First-principles data

[HSE06] two-layer pseudowollastonite (CaSiO3) (C2/c), Sb substituting for Si (site 1 of 2), 1 in 6: substitutional energy = 7.0 eV
[r2SCAN+SOC] Nb3Al2 (100) surface (P4/mbm), 10.4 Å film (remark: doubtful: it includes the strain energy of another functional's geometry): γ_surf = 2.6 J/m^2
[r2SCAN] LaPdGa2Si (100) surface (Imm2), 6.3 Å film: average nearest-neighbour interatomic distance = 2.629 Å, z_max − z_min of the slab's atomic positions = 4.712 Å, minimum atomic pair distance r_min = 2.408 Å
[LDA] Ga4Al3As7 (C2), neutral missing Al atom (V_Al) (site 1 of 2), 28-atom cell (remark: doubtful: the moment doesn't fit the electron count, so bands are partly filled on this k-mesh): total magnetization of the cell = 0.513 Bohr magnetons, highest spin magnetic moment among all atomic sites = 0.110 Bohr magnetons